| formula | case | theory | remark | quadrupole coupling C_Q of ¹⁷O [MHz] |
|---|---|---|---|---|
| amorphous oxide of In and Ga in the atomic ratio 1:1 | O atom (bonded to 2 In and 1 Ga; 3.70 Å from the defect) at an O vacancy (charge +2; the missing O was bonded to 3 In and 1 Ga; nearest metals In at 2.4 Å, In at 2.5 Å, Ga at 2.7 Å, In at 2.7 Å and Ga at 3.2 Å) | LAK on r2SCAN geometries | such values missed their lab check; a learned potential made the glass; the structure isn't a minimum in HSE06 | 5.07 |
| amorphous oxide of In and Ga in the atomic ratio 1:2 | O atom (bonded to 3 Ga at 1.88 to 1.92 Å), defect-free quenched configuration #4 | r2SCAN with semicore states | such values missed their lab check; a learned potential made the glass | 5.03 |